Computed values

B2GP-PLYP-D3(BJ)//ωB97X-D3(BJ) run on electron-impact cracking of NiBr(NH2) gas to Ni(NH2)⁺ + Br + 2e⁻ (remark: not checked against measurements) finished: thermochemical onset at 0 K = 10.75 eV